[r2SCAN+rVV10] (110)-oriented pyrite IrTe2 surface: surface energy γ = 0.72 J m-2
[r²SCAN] Co2TiGa in Fm-3m, (210) surface: surface energy γ = 2.66 J m-2